crystal & system & functional & remark & Bader charge of the Al atom [e] & total Bader charge of the ligands [e] & outward displacement of the Al atom [Å] & length of the Al atom's shortest bond to the surface [Å] & number of the Al atom's remaining bonds to the surface \\
\hline
six-coordinate site of α-AlF$_3$(01$\bar{1}$2) & top Al atom (originally bonded to 6 F) carrying 2 tfac (the surface has 2 F fewer; tfac = trifluoroacetylacetonate), 1.92 nm² cell & r²SCAN+rVV10 & a state may be metastable & 2.65 & -1.68 & -0.16 & 1.77 & 4 \\